First-principles data

At the r2SCAN level, m-phase Hf₀.₅Zr₀.₅O₂ (P21/c) containing strontium at 6.25% and niobium at 12.5% of all cations (no applied stress, one SQS realization with cell contents Hf₁₃Zr₁₃Nb₄Sr₂O₆₄) (remark: not checked against measurements) shows a total energy relative to the ferroelectric orthorhombic phase (Pca21) of -62.9 meV per formula unit.